DFT results

Task: estimate the HSE06 result for Hf4BaS8 (R-3m).
Answer: DOS near EF (about ±0.4 eV) 0.289 states/eV per atom

Task: estimate the r2SCAN result for C substituting for N in W2N (P63/mmc) (1 in 8).
Answer: lattice constant a 2.852 Å, unit-cell parameter c 10.36 Å, doped-site bond distance d_avg, averaged over the 6 nearest neighbours 2.172 Å and volume change per atom 0.374 %

Q: What does r2SCAN give for the Ag4Pd3 (010) surface (Immm) (4.0 Å film) (remark: doubtful)?
A: The work function Φ is 4.57 eV.

Q: What does vdW-DF give for Al7As5Sb2 (Imm2) (remark: doubtful: it includes the strain energy of another functional's geometry)?
A: The ΔEf is -0.50 eV atom⁻¹.

Task: estimate the r2SCAN result for the PdK2S2 (010) surface (Cmc2_1) (22.9 Å film).
Answer: CBM depth below vacuum 2.86 eV

Task: estimate the HISS result for a (010) film of Zr2O (about 8 Å thick, with Ti for the outermost Zr).
Answer: computed energy band gap 0.00 eV

Task: estimate the TM result for InZr3C (Pm-3m) (remark: doubtful: it includes the strain energy of another functional's geometry).
Answer: ΔEf -0.65 eV atom⁻¹

Q: What does HSE06 give for half-Heusler NiErSb?
A: The net magnetic moment μ is 1.00 μB/atom.

Q: What does PBEsol give for Al3Pd (P2_1/m)?
A: The DOS near EF (about ±0.4 eV) is 0.280 states/eV per atom.

Q: What does LDA give for the Ni2WTiSi2 (010) surface (P2_1/m) (7.2 Å film)?
A: The computed energy band gap is 0.00 eV.

Task: estimate the PBEsol result for a (001) film of AuPd8Fe2 (about 12 Å thick (on the ordered crystal's own axes), with Cu for the outermost Pd).
Answer: work function Φ 4.59 eV

Q: What does HSE06 give for the ZrNiAl-type AlPdGd (10-10) surface (12.4 Å film)?
A: The computed energy band gap is 0.00 eV.